formula & space group & case & method & remark & quadrupole coupling eQVzz/h of ⁹¹Zr [MHz] \\
\hline
monoclinic zirconium dioxide & No. 14 & H–Y defect pair (H_i–Y_Zr), charge +1, spin 1/2, about C1 symmetry, nucleus: Zr with 7 O at 2.06 to 2.31 Å, 2.13 Å from the atom with the most spin & r2SCAN on HSE06 geometries & a lower, rearranged state exists; the sign means little, as η is near 1 & -24.5 \\